Calculated properties

Task: estimate the HSE06 on r²SCAN geometries result for an In atom (bonded to 5 O; 3.85 Å from the defect) at an O vacancy holding one H (charge +1; as H on metal; the missing O was bonded to 1 In and 2 Ga; nearest metals Ga at 1.7 Å, Ga at 2.1 Å, In at 2.5 Å, Ga at 3.0 Å and Zn at 3.6 Å) in amorphous In-Ga-Zn oxide (In:Ga:Zn = 3:2:1) (remark: such values missed their lab check, which had only other elements; a learned potential made the glass).
Answer: ¹¹⁵In C_Q 215 MHz

Task: estimate the LAK on r²SCAN geometries result for an In atom (bonded to 5 O; 3.88 Å from the defect) at interstitial H (charge -1; as a hydroxyl; nearest metals Ga at 2.4 Å, In at 2.4 Å, In at 2.5 Å, In at 2.7 Å and In at 3.5 Å) in amorphous InGaO_x (In/Ga = 3/1) (remark: such values missed their lab check, which had only other elements; a learned potential made the glass; metals trap two of the electrons, and in HSE06 such forms are almost never as stable as charge +1; includes a lasting rearrangement of the glass).
Answer: ¹¹⁵In C_Q 304 MHz

Q: What does HSE06 on r²SCAN geometries give for an In atom (bonded to 6 O; 2.71 Å from the defect) at interstitial H (charge -1; as a hydroxyl; nearest metals Ga at 2.4 Å, In at 2.5 Å, In at 2.7 Å, In at 2.9 Å and In at 3.0 Å) in amorphous InGaO_x (In/Ga = 2/1) (remark: such values missed their lab check, which had only other elements; a learned potential made the glass; the structure isn't a minimum in HSE06; it may ionize in a larger cell; metals trap two of the electrons, and in HSE06 such forms are almost never as stable as charge +1)?
A: The ¹¹⁵In C_Q is 358 MHz.

Task: estimate the LAK on r²SCAN geometries result for an In atom (with a share of the trapped electrons; neighbours O at 2.08, 2.26, 2.26, 2.35 and 2.49 Å; nearest metal In at 3.02 Å; 2.81 Å from the defect) at interstitial H (charge -1; as a hydroxyl; nearest metals In at 2.6 Å, In at 2.8 Å, In at 2.8 Å, In at 2.8 Å and In at 3.2 Å) in amorphous InZnO_x (In/Zn = 2/1) (remark: such values missed their lab check, which had only other elements; a learned potential made the glass; it may ionize in a larger cell; metals trap two of the electrons, and in HSE06 such forms are almost never as stable as charge +1; includes a lasting rearrangement of the glass).
Answer: ¹¹⁵In C_Q -317 MHz and asymmetry parameter η of the electric field gradient tensor 0.09